compound; space group; functional; formation energy [eV atom⁻¹]
rhombohedral PrNiO3; -; r²SCAN+U; -2.42
tetragonal Mg2Cu6P5; I4/mmm; r2SCAN meta-GGA; -0.20
orthorhombic ordered Sr0.5Ca0.5Si; Pmc21; r2SCAN meta-GGA; -0.55
hexagonal Y3Mg3Rh2Ga; P-62m; r2SCAN meta-GGA; -0.57
monoclinic Rb2Hg3I8; Cm; r²SCAN+rVV10; -0.77
orthorhombic RuPt2; Cmcm; r2SCAN meta-GGA; 0.02
triclinic KCdGeP2; P-1; r²SCAN+rVV10; -0.35
rhombohedral LaY4Se5; R-3m; r2SCAN meta-GGA; -2.06
tetragonal Ca2IrPt3Sn4; P-4m2; r2SCAN meta-GGA; -0.72
orthorhombic manganese orthostannate (Mn2SnO4); Pbam; r²SCAN+U; -1.98
FrRb4Br5; Immm; r²SCAN+rVV10; -1.96
YPd4Au; F-43m; r2SCAN meta-GGA; -0.61